Formula	Space group	Functional	Mean Bader basin volume (Rb) [Å³]	Mean Bader basin volume (S) [Å³]
Rb$_2$S$_3$	Cmc2$_1$, No. 36	r2SCAN+rVV10	27.8	30.6